1. NaCl-type NdN, p-type carriers: r2SCAN+SOC (remark: The undoped crystal's own electrons and holes change the coefficient by 10 μV/K or more up to 10¹⁹ per cm³ at 300 K, up to 10²⁰ at 600 K and up to 10²⁰ at 900 K, and the second set's often at heavier doping and lower temperature too. Those values, of which some even have their sign reversed, hang on the gap, and on giving electrons and holes the same relaxation time. r2SCAN usually makes a gap too narrow. In the DFT code and without spin-orbit coupling, HSE06 gives these bands a gap of 0.58 eV) highest power factor over relaxation time (300 K) 31 ×10¹⁰ W/(m K² s), highest power factor over relaxation time (600 K) 98 ×10¹⁰ W/(m K² s), highest power factor over relaxation time (900 K) 170 ×10¹⁰ W/(m K² s)
2. CuCdAlS3 [No. 8], mobile electrons: r2SCAN+SOC highest power factor over relaxation time (300 K) 1.8 ×10¹⁰ W/(m K² s), highest power factor over relaxation time (600 K) 5.0 ×10¹⁰ W/(m K² s), highest power factor over relaxation time (900 K) 8.9 ×10¹⁰ W/(m K² s)